{"compound": "aminated m-HfO2(001) surface with bridging NH2 and bridging OH coverages of 3.8 and 3.8 nm⁻², respectively", "system": "surface Hf atom (bonded to 5 O and N, and to S of the adsorbate; 1.3 Å below the adsorbate-free surface's top heavy atom) beside intact adsorbed H2S, coverage 0.95 per nm²", "method": "r²SCAN ΔSCF on r²SCAN+rVV10 geometries", "remark": "its lab check passed, but had no case like this; the surface is metastable, as it has a lower form; less sure for a transition metal in a compound", "core-level Hf 4f7/2 binding-energy shift (relative to the substrate's own line) [eV]": -0.19, "initial-state part of the Hf 4f7/2 shift (relative to the substrate's own line) [eV]": -0.31, "final-state (screening) part of the Hf 4f7/2 shift (relative to the substrate's own line) [eV]": 0.12}